With DFT (PBEsol), we obtain for Cd4Zn2SeTe5 (P3m1, No. 156) ((0001) biaxial strain, ε = -1.5%) a strain energy of 3.559 meV/atom and a direction-averaged in-plane stress σ_ip (positive for tension) of -1.246 GPa.
Calculations on zirconium trisulfide (ZrS3) (P21/m, No. 11) (+2% [100] uniaxial strain, lateral dimensions fixed) with DFT-LDA yield a strain energy of 2.751 meV/atom and a σ (uniaxial, tension positive) of 2.145 GPa.
Calculations on CdZn3Se4 (P-4m2) (+1.5% biaxial strain in the (110) plane) with DFT (PBEsol) yield a strain energy of 2.216 meV/atom and a direction-averaged in-plane stress σ_ip (positive for tension) of 0.986 GPa.
With DFT (PBEsol), we obtain for PdSrH6 (R-3m, No. 166) (uniaxial [0001] strain of -2.25%) a strain energy of 0.845 meV/atom and a σ (uniaxial, tension positive) of -1.227 GPa.
Calculations on PtN2O2 (R-3m, No. 166) ((0001) biaxial strain, ε = +3%) with DFT-LDA (remark: doubtful: it relaxed to a cell whose proportions differ from the given one's by over 8%) yield a strain energy of 18.21 meV/atom and a direction-averaged in-plane stress σ_ip (positive for tension) of 7.749 GPa.
Calculations on rhombohedral barium bismuthate (R-3, No. 148) (uniaxial [0001] strain of +1.6%) with PET-OMat-S (machine-learned potential) yield a strain energy of 1.572 meV/atom and a σ (uniaxial, tension positive) of 1.792 GPa.
Calculations on Cs2P2SO5 (Imm2, No. 44) ((001) biaxial strain, ε = -2%) with DFT (PBEsol) yield a strain energy of 1.870 meV/atom and a direction-averaged in-plane stress σ_ip (positive for tension) of -0.656 GPa.
With DFT (PBEsol), we obtain for PtAg2F6 (R-3, No. 148) (strained +0.75% in shear between [1-100] and [0001]) a strain energy of 0.016 meV/atom and a shear stress of 0.048 GPa.
With DFT (PBEsol), we obtain for Mg2OS (Pmmn, No. 59) ((001) biaxial strain, ε = +0.8%) a strain energy of 0.900 meV/atom and a direction-averaged in-plane stress σ_ip (positive for tension) of 1.573 GPa.
Calculations on chalcopyrite AgTlSe2 (I-42d) (-2.25% biaxial strain in the (100) plane) with PET-OMAD-S (machine-learned potential) yield a strain energy of 3.626 meV/atom and a direction-averaged in-plane stress σ_ip (positive for tension) of -0.874 GPa.
Calculations on AlCsS2 (C2/c, No. 15) (uniaxial [010] strain of +2.4%) with DFT (PBEsol) yield a strain energy of 0.954 meV/atom and a σ (uniaxial, tension positive) of 0.416 GPa.
With rVV10, we obtain for Mo2WSTe3Se2 (Cm, No. 8) (+3% equibiaxial strain in (001), other strain components zero) a strain energy of 21.88 meV/atom and a direction-averaged in-plane stress σ_ip (positive for tension) of 4.600 GPa.
With r2SCAN+D3(BJ), we obtain for LaBrI2 (Cmcm, No. 63) ((010) biaxial strain, ε = +1.5%) a strain energy of 3.429 meV/atom and a direction-averaged in-plane stress σ_ip (positive for tension) of 0.957 GPa.
Calculations on Hg2Mg2SSe3 (P3m1, No. 156) (-3% equibiaxial strain in (10-10), other strain components zero) with DFT (PBEsol) yield a strain energy of 17.61 meV/atom and a direction-averaged in-plane stress σ_ip (positive for tension) of -3.739 GPa.
Calculations on diamond (carbon) (strained +1.12% in shear between [001] and [110]) with r2SCAN+D3(BJ)-ATM yield a strain energy of 1.303 meV/atom and a shear stress of 6.635 GPa.
Calculations on chalcopyrite CuBSe2 (uniaxial [110] strain of -1.5%) with r2SCAN meta-GGA yield a strain energy of 1.785 meV/atom and a σ (uniaxial, tension positive) of -2.277 GPa.